Computed values

bare TiN(100), reaction [C8H17O3P]H* + MoCl5 → [C8H17O3P]MoCl4* + HCl at a full inhibitor layer of octylphosphonic acid (bound by OctPO3H2 → PC8H18O3* + ½ H2; 5.0 per nm²), 1.78 nm² cell by r²SCAN+rVV10 → transition-state H–Cl distance (reacting atoms) 1.59 Å, transition-state Mo–O distance (reacting atoms) 2.50 Å, transition-state O–H distance (reacting atoms) 1.14 Å, transition-state Mo–Cl distance (reacting atoms) 3.14 Å
a-Al₂O₃ slab with 7.2 surface OH per nm², reaction O-H* + WOCl4 → O-WOCl3* + HCl at a full inhibitor layer of (dimethylamino)trimethylsilane (bound by SiMe3(NMe2) + H* → SiC3H9* + C2H7N; 2.7 per nm²), cell footprint 1.11 nm² by r²SCAN+rVV10 (remark: one patch of a glass that a learned potential made; the slab has a lower form) → transition-state H–Cl distance (reacting atoms) 1.41 Å, transition-state W–O distance (reacting atoms) 1.90 Å, transition-state O–H distance (reacting atoms) 1.46 Å, transition-state W–Cl distance (reacting atoms) 3.13 Å
a-HfO₂ slab with 6.7 surface OH per nm², reaction O-H* + HfCpCl3 → O-Hf(C5H5)Cl2* + HCl (HfCpCl3 = trichloro(cyclopentadienyl)hafnium) at a full inhibitor layer of butanethiol (bound by BuSH + OH* → C4H9S* + H2O; 3.3 per nm²), less one molecule per cell,, cell footprint 1.19 nm² by r²SCAN+rVV10 (remark: one patch of a glass that a learned potential made) → transition-state H–Cl distance (reacting atoms) 1.48 Å, transition-state Hf–O distance (reacting atoms) 1.95 Å, transition-state O–H distance (reacting atoms) 1.31 Å, transition-state Hf–Cl distance (reacting atoms) 3.61 Å
OH-terminated wz-CoO(0001), 5.7 bridge-bonded OH per nm², a model for cobalt's native oxide, reaction O-H* + MoO2Cl2 → O-MoO2Cl* + HCl at a full inhibitor layer of butylphosphonic acid (bound by BuPO3H2 → PC4H10O3* + H*; 2.8 per nm²), cell footprint 1.40 nm² by r²SCAN+rVV10 (remark: an unconfirmed saddle; its electronic state is in doubt) → transition-state H–Cl distance (reacting atoms) 1.77 Å, transition-state Mo–O distance (reacting atoms) 2.14 Å, transition-state O–H distance (reacting atoms) 1.04 Å, transition-state Mo–Cl distance (reacting atoms) 3.46 Å
α-cristobalite SiO2(101) with 4.9 single silanols per nm², reaction O-H* + MoCl5 → O-MoCl4* + HCl at a full inhibitor layer of (dimethylamino)trimethylsilane (bound by SiMe3(NMe2) + H* → SiC3H9* + C2H7N; 2.5 per nm²), less one molecule per cell,, 1.63 nm² cell by r²SCAN+rVV10 (remark: an unconfirmed saddle) → transition-state H–Cl distance (reacting atoms) 1.86 Å, transition-state Mo–O distance (reacting atoms) 1.98 Å, shortest reacting O–H bond distance in the transition-state structure, of 3 1.01 Å, reacting O-H distance at the transition state, longest of 3 1.72 Å, transition-state Mo–Cl distance (reacting atoms) 2.52 Å
Si0.5Ge0.5(100), with OH on each dimer's Si and H on its Ge, on alternate sides of the row, reaction O-H* + MoO2Cl2 → O-MoO2Cl* + HCl at a full inhibitor layer of (dimethylamino)trimethylsilane (bound by SiMe3(NMe2) + H* → SiC3H9* + C2H7N; 3.3 per nm²), less one molecule per cell,, 1.22 nm² cell by r²SCAN+rVV10 (remark: one random arrangement of the alloy) → transition-state H–Cl distance (reacting atoms) 1.43 Å, transition-state Mo–O distance (reacting atoms) 1.98 Å, transition-state O–H distance (reacting atoms) 1.37 Å, transition-state Mo–Cl distance (reacting atoms) 2.78 Å
rutile SnO₂(110), hydroxylated (terminal OH: 4.7 nm⁻², bridging OH: 4.7 nm⁻²), reaction O-H* + MoO2Cl2 → O-MoO2Cl* + HCl at a full inhibitor layer of (dimethylamino)trimethylsilane (bound by SiMe3(NMe2) + H* → SiC3H9* + C2H7N; 2.3 per nm²), less one molecule per cell,, cell footprint 1.29 nm² by r²SCAN+rVV10 (remark: sensitive to the slab's thickness) → transition-state H–Cl distance (reacting atoms) 1.43 Å, transition-state Mo–O distance (reacting atoms) 1.95 Å, transition-state O–H distance (reacting atoms) 1.42 Å, transition-state Mo–Cl distance (reacting atoms) 2.78 Å
Cu₂O(100) with 5.6 bridging OH per 100 Å² (model for the native oxide on copper), reaction O-H* + HfCl4 → O-HfCl3* + HCl at a full inhibitor layer of acetylacetone (enol) (bound by Hacac + OH* → C5H7O2* + H2O; 2.8 per nm²), less one molecule per cell,, cell footprint 1.43 nm² by r²SCAN+rVV10 (remark: the inhibitors move aside, over an unknown barrier) → transition-state H–Cl distance (reacting atoms) 1.42 Å, transition-state Hf–O distance (reacting atoms) 2.00 Å, transition-state O–H distance (reacting atoms) 1.43 Å, transition-state Hf–Cl distance (reacting atoms) 3.15 Å
a-Si₃N₄ slab terminated by NH₂ (4.3 nm⁻²) and NH (4.3 nm⁻²), reaction [C8H17O3P]H* + MoO2Cl2 → [C8H17O3P]MoO2Cl* + HCl at a full inhibitor layer of octylphosphonic acid (bound by OctPO3H2 + NH2* → PC8H18O3* + NH3; 4.3 per nm²), less one molecule per cell,, cell footprint 1.16 nm² by r²SCAN+rVV10 (remark: an unconfirmed saddle; one patch of a glass that a learned potential made; the reference layer relaxed to a lower form; the slab has a lower form) → transition-state H–Cl distance (reacting atoms) 1.40 Å, transition-state Mo–O distance (reacting atoms) 2.19 Å, transition-state O–H distance (reacting atoms) 1.41 Å, transition-state Mo–Cl distance (reacting atoms) 3.05 Å